Simulation summary

With HSE12s, we obtain for the (100) surface of KNaLaNbO5 (space group P4/nmm) (5.8 Å film) a calculated band-gap energy of 4.35 eV.
With PBEsol+DMFT, we obtain for Ni substituting for Co in CoAgCu6 (space group P4/mmm) (1 in 4) a largest persistent d-electron local moment in the paramagnet of 1.200 μB and a largest equal-time local magnetic moment of any d shell of 1.658 μB.